Ti₅In₂Sn in I4/mmm was studied in DFT-PBEsol, where its formation energy equals -0.29 eV per atom. Within DFT-HSE06, Sc₄AgNi₂Mg in R-3m is found to have a formation energy of -0.24 eV per atom. RuAsSe in P2₁ was studied in DFT-HSE06, where its formation energy equals -0.64 eV per atom. MgZnPt₃Si in R3m was studied in r²SCAN+D3(BJ), where its formation energy equals -0.68 eV per atom. Within DFT-PBEsol, SrPbZn2Cl8 in I-4 is found to have a formation energy of -1.51 eV per atom. Within DFT-PBEsol, Rb2SeCl6 in Fm-3m is found to have a formation energy of -1.21 eV per atom. Within SCAN+rVV10, PbHg₂Zn₃Se₆ in Pmm2 (remark: doubtful: it includes the strain energy of another functional's geometry) is found to have a formation energy of -0.45 eV per atom. FrK₂AgAu₂As₂ in C2/m was studied in DFT-HSE06, where its formation energy equals -0.51 eV per atom.